* AuSbSn2 in #164: PET-OMat-S (machine-learned potential) elastic constant C44 13.08 GPa, ν_VRH 0.419, polycrystalline longitudinal elastic wave velocity vl 2.379 km/s, transverse wave speed cT in a polycrystalline solid 0.888 km/s, θD^el 99.26 K